Within r²SCAN+D3, MgSi(OH)6 [R3] is found to have a mass density of 2.65 g cm⁻³ and a decomposition energy (negative if stable) of 40 meV per atom.
RbTlTe [P4/nmm] was studied in r²SCAN+rVV10, where its mass density equals 5.70 g cm⁻³ and its cohesive energy E_c equals 2.65 eV atom⁻¹.